First-principles data

With r2SCAN, we obtain for amorphous Fe-Co-Zr alloy (16 at.% Co and 10 at.% Zr, balance Fe) (remark: a learned potential made the glass) a dens. of 7.703 g/cm3, an average coordination number of 12.7, an average bond length of 2.647 Å and a formation energy per atom (E_form) of 0.0487 eV per atom. Calculations on a-Se-Ge (39 at.% Ge, balance Se) with a learned potential yield a dens. of 4.346 g/cm3, an atomic density (N) of 34.21 atoms/nm³ and an average coordination number of 2.778. Calculations on a-Te-Si-Se (5 at.% Si and 5 at.% Se, balance Te) with r2SCAN+rVV10 (remark: a learned potential made the glass) yield a dens. of 5.514 g/cm3, a Young's modulus (Y) of 18.8 GPa, an average coordination number of 2.29, an average bond length of 2.769 Å and a formation energy per atom (E_form) of 0.0894 eV per atom. With r2SCAN+rVV10, we obtain for amorphous Zr57Hf43 oxide (remark: a learned potential made the glass) a dens. of 7.271 g/cm3, a Young's modulus (Y) of 142 GPa, a mean number of nearest neighbours around a cation of 6.56, an average bond length of 2.127 Å and a formation energy per atom (E_form) of -3.68 eV per atom. Calculations on amorphous Si0.4Al0.31Hf0.29O0.74N0.74 with r2SCAN+rVV10 (remark: a learned potential made the glass) yield a dens. of 5.218 g/cm3, a Young's modulus (Y) of 163 GPa, a mean number of nearest neighbours around a cation of 4.58, an average bond length of 1.901 Å and a formation energy per atom (E_form) of -2.24 eV per atom. With r2SCAN+rVV10, we obtain for a-Te-Ge (31 at.% Ge, balance Te) (remark: a learned potential made the glass) a dens. of 5.396 g/cm3, a Young's modulus (Y) of 20.8 GPa, an average coordination number of 2.67, an average bond length of 2.676 Å and a formation energy per atom (E_form) of 0.0605 eV per atom. Calculations on a-Nb-Ta-Si-O (cation ratio Nb:Ta:Si = 56:34:10) with r2SCAN+rVV10 (remark: a learned potential made the glass) yield a dens. of 5.139 g/cm3, a Young's modulus (Y) of 76.3 GPa, a mean number of nearest neighbours around a cation of 5.39, an average bond length of 1.927 Å and a formation energy per atom (E_form) of -2.90 eV per atom. With r2SCAN+rVV10, we obtain for a-La-Si-Ta-O (cation ratio La:Si:Ta = 53:30:17) (remark: a learned potential made the glass) a dens. of 5.664 g/cm3, a Young's modulus (Y) of 85.1 GPa, a mean number of nearest neighbours around a cation of 6.07, an average bond length of 2.250 Å and a formation energy per atom (E_form) of -3.46 eV per atom.